Calculated properties

| formula | space group | functional | result |
|---|---|---|---|
| Ni3Ga7 | Im-3m | r2SCAN meta-GGA | calculated bandgap energy 0.00 eV |
| BaPdIn | C2/m, No. 12 | r2SCAN meta-GGA | 400–700 nm absorption cross section per volume of a sphere in water in the small-particle limit 30 μm²/μm³; 700–1350 nm absorption cross section per volume of a sphere in water in the small-particle limit 5.7 μm²/μm³ |
| Fe₂NiPt₅ | Pbam, No. 55 | r2SCAN meta-GGA | resistivity–mean free path product along the worst axis 11.9 ×10⁻¹⁶ Ω m²; current spin polarization 39 % |
| Sc₄HfNi₅ | P4/mmm, No. 123 | r2SCAN meta-GGA | minimum Hf–Ni interatomic distance 2.67 Å; minimum Sc–Ni interatomic distance 2.71 Å |